r²SCAN+rVV10 predicts that a surface Ta atom (bonded to 10 Ta, and to O and C of the adsorbate; 0.1 Å above the adsorbate-free surface's top heavy atom; one of 4 alike) beside intact adsorbed Mo(CO)6 on clean (110) surface of tantalum (θ = 0.81 nm⁻²) has a Ta-Ta bond length (min) of 2.79 Å, a longest Ta–Ta bond length of 3.33 Å, a Ta–O bond length to the adsorbate of 2.24 Å and a Ta–C bond length to the adsorbate of 2.31 Å.